{"compound": "HgAgTlTe2", "space_group": "Pnma, no. 62", "method": "r2SCAN+rVV10", "net spin moment [μB per atom]": 0.00}
{"compound": "MoNiF6", "space_group": "R-3, no. 148", "method": "r2SCAN+U", "net spin moment [μB per atom]": 0.00}
{"compound": "NbMn2La3O9", "space_group": "P-3m1, no. 164", "method": "r2SCAN+U", "net spin moment [μB per atom]": 0.00}
{"compound": "BiCaLi", "space_group": "P4/nmm, no. 129", "method": "r2SCAN+rVV10", "net spin moment [μB per atom]": 0.00}
{"compound": "U2MnO6", "space_group": "Immm, no. 71", "method": "r2SCAN+U", "net spin moment [μB per atom]": 0.00}
{"compound": "Ni5V2O10F2", "space_group": "P1", "method": "r2SCAN+rVV10", "net spin moment [μB per atom]": 0.00}
{"compound": "VAcO4", "space_group": "I41/amd, no. 141", "method": "r2SCAN+U", "net spin moment [μB per atom]": 0.00}
{"compound": "PtPdBr4", "space_group": "R-3, no. 148", "method": "r2SCAN+rVV10", "net spin moment [μB per atom]": 0.00}